At the PBEsol ΔSCF on r²SCAN geometries level, the La–C complex (La_Zr–C_O) in monoclinic zirconia (charge -1, on the O site with 4 Zr at 2.15 to 2.27 Å, atom: C with 1 O at 1.54 Å, 3 Zr at 2.10 to 2.37 Å and 1 La at 2.48 Å, part of the defect) (remark: such values missed their lab check; less sure, as charge may have moved towards the hole) shows a C 1s BE shift referenced to the C_i defect with charge +4 of -8.77 eV.
According to HSE06 ΔSCF on r²SCAN geometries, the Y–C complex (Y_Al–C_Al) in sapphire (alumina) (charge -1, atom: C with 3 O at 1.47 to 1.52 Å and 1 Al at 2.07 Å, part of the defect) (remark: such values missed their lab check) has a C 1s XPS chemical shift vs. C on the Al site (q = +1) of -4.87 eV.
According to PBEsol ΔSCF on r²SCAN+rVV10 geometries, a C atom (in a molecule with no bond to the surface; bonded to 2 H and 2 C; one of 2 alike) of intact adsorbed BuNH2 on low-cristobalite SiO₂ (101) facet carrying trimethylsilyloxy groups at 2.4/nm² and OH at 2.4/nm² (θ = 0.61 nm⁻²) (remark: not checked against measurements; one of several forms of this termination) has a core-level C 1s binding-energy shift (relative to C bonded to 2 H and 2 C in gaseous BuNH2, a mean over 2 such atoms) of -0.86 eV.
At the r²SCAN ΔSCF on r²SCAN+rVV10 geometries level, a C atom (bonded to H and 2 C; one of 5 alike) of intact adsorbed benzaldehyde on amorphous HfO2 with 6.7 OH per nm² (coverage 0.84 per nm²) (remark: not checked against measurements; one small patch, and a learned potential made the glass; less sure, as electrons probably drifted into a level that the hole pulls down) shows a core-level C 1s binding-energy shift (relative to C bonded to H and 2 C in gaseous benzaldehyde, a mean over 5 such atoms) of -0.73 eV and a final-state (screening) part of the C 1s shift (relative to C bonded to H and 2 C in gaseous benzaldehyde, a mean over 5 such atoms) of -1.16 eV.
At the PBEsol ΔSCF on r²SCAN+rVV10 geometries level, a C atom (bonded to 3 H and N; one of 8 alike) of intact adsorbed Hf(NMe2)4 on pristine β-Si₃N₄(101̄0) (θ = 0.76 nm⁻²) (remark: not checked against measurements; at best metastable, as a reacted form is lower; a bond of the surface opens) shows a core-level shift of C 1s, referenced to C bonded to 3 H and N in isolated Hf(NMe2)4, mean of 8 such atoms of 1.64 eV.